Compound; Symmetry; Case; Theory; Remark; Density of states within about 0.2 eV of the Fermi energy [states/eV per atom]
Zr2TiNb2N5 (110) surface; I4mm, no. 107; 6.6-Å-thick slab; PBEsol; doubtful: the cell's symmetry or starting geometry may have kept it from a lower structure; 0.471
Pd2Au2AgCu2 (001) surface; C2/m, no. 12; 17.7-Å-thick slab; r²SCAN; -; 0.282
Ti2MoAu (110) surface; Fm-3m, no. 225; 11.1-Å-thick slab; HSE06; -; 0.570
FeAl6Ge2 (10-10) surface; P-62m, no. 189; 5.8-Å-thick slab; r²SCAN; -; 0.315